Simulation summary

r²SCAN on HSE06 geometries run on tetragonal SrTiO3 in I4/mcm, Al on Ti's site next to a vacancy of O, charge +2, spin 1/2, on the O site with 4 Sr and 2 Ti at a mean 2.49 Å, about C1 symmetry, nucleus: Sr with 11 O at 2.63 to 2.88 Å, 2.78 Å from the atom with the most spin, mean of 2 alike (remark: some of the distortion may be the host's own) finished: ⁸⁷Sr quadrupolar coupling constant C_Q = 16.5 MHz, atomic spin population (Voronoi partitioning) = 0.000 electrons
DD-PBE0 on HSE06 geometries run on monoclinic hafnium oxide in P21/c, W_Hf–Sr_Hf pair, charge -2, spin 1, about C1 symmetry, nucleus: Sr with 7 O at 2.27 to 2.47 Å, part of the defect, 3.34 Å from the atom with the most spin finished: ⁸⁷Sr quadrupolar coupling constant C_Q = 49.7 MHz, atomic spin population (Voronoi partitioning) = 0.001 electrons
DD-PBE0 on HSE06 geometries run on HfZrO4 in Pc, Mg on Hf's site next to Sr on Hf's site, polar orthorhombic phase, Hf and Zr in alternate (001) planes, charge -1, spin 1/2, about C1 symmetry, nucleus: Sr with 7 O at 2.32 to 2.49 Å, part of the defect, 3.2 Å from the atom with the most spin (remark: this charge is never the stable one; the sign means little, as η is near 1) finished: ⁸⁷Sr quadrupolar coupling constant C_Q = -60.9 MHz